Simulation summary

Compound & Symmetry & System & Method & Result \\
\hline
Au2AgNiIn2 & P-4m2, #115 & - & PBEsol+SOC & density of electronic states g(E) within roughly 0.2 eV on either side of the Fermi level 0.531 states/eV per atom \\
Y2AlSi2 & Immm, #71 & +1% isotropic strain within the (001) plane & SCAN+rVV10 & density of electronic states g(E) within roughly 0.2 eV on either side of the Fermi level 0.463 states/eV per atom \\
TiW6 & R-3m & - & r²SCAN+D3(BJ)-ATM & density of electronic states g(E) within roughly 0.2 eV on either side of the Fermi level 0.386 states/eV per atom \\
NbW3 & Immm & - & OFR2 & density of electronic states g(E) within roughly 0.2 eV on either side of the Fermi level 0.378 states/eV per atom; ⟨v_F⟩ 7.925 10⁵ m/s \\